hexagonal Zr14Te13 in No. 187, non-spin-polarized by r2SCAN → density 7.42 g/cm³, cohesive energy 4.98 eV/atom, states at Fermi level 0.491 per eV per atom
Rb3TlO3 in P21/c by r2SCAN → density 5.27 g/cm³, energy above competing phases -24 meV/atom, cohesive energy 3.04 eV/atom
triclinic Ca16LaMo15O48 in No. 1 by r2SCAN+U → density 5.07 g/cm³, energy above competing phases 24 meV/atom
triclinic Hg8Cd7IrTe8Se8 in No. 1 by r2SCAN+rVV10 → density 7.15 g/cm³, cohesive energy 2.31 eV/atom
ScTaGe in P4/nmm by PBEsol → density 8.94 g/cm³, energy above competing phases 7 meV/atom, states at Fermi level 1.11 per eV per atom
orthorhombic Nb3V in No. 63 by r2SCAN → density 7.98 g/cm³, energy above competing phases 58 meV/atom, cohesive energy 5.96 eV/atom, states at Fermi level 1.09 per eV per atom
tetragonal KNaO in No. 129 by r2SCAN → density 2.67 g/cm³, energy above competing phases 2 meV/atom, cohesive energy 2.85 eV/atom
rhombohedral Zr14Al28C34F in No. 146, non-spin-polarized by r2SCAN → density 4.41 g/cm³, cohesive energy 6.28 eV/atom, states at Fermi level 0.075 per eV per atom
monoclinic Pd5Se2 in No. 15 by r2SCAN+rVV10 → density 10.13 g/cm³, energy above competing phases 34 meV/atom, cohesive energy 4.16 eV/atom, states at Fermi level 0.52 per eV per atom
Cu72Si23Sb in P-6m2, no spin by r2SCAN → density 7.86 g/cm³, cohesive energy 4.11 eV/atom, states at Fermi level 0.266 per eV per atom
trigonal BaCoO2 in No. 152 by r2SCAN+U → density 5.63 g/cm³, energy above competing phases -2 meV/atom
trigonal Pr3SeS2 in No. 164 by r2SCAN+rVV10 → density 6.22 g/cm³, energy above competing phases 6 meV/atom, states at Fermi level 0.48 per eV per atom
DyCd2 in P6/mmm by r2SCAN → density 8.93 g/cm³, energy above competing phases -30 meV/atom, states at Fermi level 0.65 per eV per atom
Sc17Mo3TcO36 in P1 by r2SCAN → density 4.46 g/cm³, energy above competing phases 24 meV/atom, cohesive energy 6.78 eV/atom
orthorhombic LiFeTiO4 in No. 74 by r2SCAN+U → density 3.91 g/cm³, energy above competing phases 39 meV/atom
tetragonal Ta5Se2 in No. 139 by rev-vdW-DF2 → density 13.42 g/cm³, energy above competing phases 3 meV/atom, states at Fermi level 0.64 per eV per atom
CaAg7(P2O7)4 in C2 by r2SCAN → density 4.42 g/cm³, energy above competing phases 15 meV/atom, cohesive energy 4.67 eV/atom
ZnAlSbTe in R3m by r2SCAN+rVV10 → density 4.94 g/cm³, cohesive energy 3.06 eV/atom
Ca2Ta2O7 in Fd-3m by r2SCAN → density 6.48 g/cm³, energy above competing phases 15 meV/atom, cohesive energy 6.95 eV/atom
monoclinic Co3Ni5 in No. 10 by r2SCAN → density 9.23 g/cm³, energy above competing phases 17 meV/atom, cohesive energy 4.66 eV/atom, states at Fermi level 0.88 per eV per atom
trigonal MgZnSeS in No. 156 by r2SCAN → density 3.66 g/cm³, energy above competing phases 24 meV/atom, cohesive energy 3.41 eV/atom
cubic HfOS (hafnium oxysulfide) in No. 198 by r2SCAN → density 8.21 g/cm³, energy above competing phases -4 meV/atom, cohesive energy 6.86 eV/atom
chalcopyrite CdSiAs2 in I-42d by r2SCAN+rVV10 → density 5.09 g/cm³, energy above competing phases -49 meV/atom, cohesive energy 3.26 eV/atom; vs measured: density = 5.12 g/cm³ (chalcopyrite, from lattice constants)
monoclinic strontium orthosilicate by r2SCAN → density 4.54 g/cm³, energy above competing phases -59 meV/atom, cohesive energy 6.08 eV/atom; vs measured: Sr2SiO4 (phase not stated): density = 4.5 g/cm³
orthorhombic CsTeF5 (cesium pentafluorotellurate(IV)) in No. 62 by r2SCAN → density 4.22 g/cm³, energy above competing phases -51 meV/atom, cohesive energy 3.63 eV/atom; vs measured: density = 4.12 g/cm³ (orthorhombic, single crystal, measured density)
rhombohedral As2Te2Se in No. 166 by vdW-DF3-opt2 → density 6.07 g/cm³, energy above competing phases -16 meV/atom
cubic MgSc2O4 in No. 227 by r2SCAN+U+rVV10 → density 3.56 g/cm³
orthorhombic MoMnB2 in No. 38 by r2SCAN → density 7.49 g/cm³, energy above competing phases 8 meV/atom, cohesive energy 5.80 eV/atom, states at Fermi level 0.22 per eV per atom
tetragonal Sc2ZrAg in No. 123 by r2SCAN → density 5.49 g/cm³, energy above competing phases 29 meV/atom, cohesive energy 4.27 eV/atom, states at Fermi level 1.00 per eV per atom
cubic LaAl3 (lanthanum trialuminide) in No. 221 by r2SCAN → density 4.17 g/cm³, energy above competing phases 187 meV/atom, cohesive energy 3.97 eV/atom, states at Fermi level 0.37 per eV per atom; vs measured: LaAl3 (P63/mmc): density = 4.12 g/cm³ (X-ray density)
orthorhombic Ag2SiSe3 in No. 36 by r2SCAN → density 5.38 g/cm³, energy above competing phases 33 meV/atom, cohesive energy 3.32 eV/atom
rhombohedral NbAl31Sb8As24 in No. 160 by r2SCAN+rVV10 → density 3.94 g/cm³, energy above competing phases 70 meV/atom, cohesive energy 3.87 eV/atom